Simulation summary

We ran HISS+SOC on BaMgPF (101) (space group P4/nmm) (d_slab = 7.8 Å) and found that its E_vac − E_CBM is 2.6 eV.